ordered InSe0.5S0.5, atomically thin sheet, two monolayers stacked with a 180° twist, sulfur above selenium by PET-OMAD-S+D3(BJ) (machine-learned potential) => binding energy of the two layers 0.305 J/m²
trigonal ordered BiSeI0.5Cl0.5 in P3m1, m/n superlattice, m = 1, n = 1 by r2SCAN+D3(BJ) => electron effective mass 0.37 electron masses